Computed values

## o-ZrO$_{2}$ (Pca2₁, polar) with 3.12% of O sites vacant and uncompensated, (001) film at -2% biaxial strain, Zr32O62 cell, lowest unconstrained path found for polarization reversal in 32 formula units
HSE06 on r2SCAN+rVV10 geometries results
computed band-gap energy (at the transition state): 2.4 eV

## erbium- and tantalum-doped TiO$_{2}$ anatase (1 Er and 1 Ta in place of titanium in 16 formula units), lowest-energy configuration found, zero stress, space group P1
DD-PBE0 on r2SCAN+rVV10 geometries results
remark: not checked against measurements; 4f levels left out
computed band-gap energy: 3.6 eV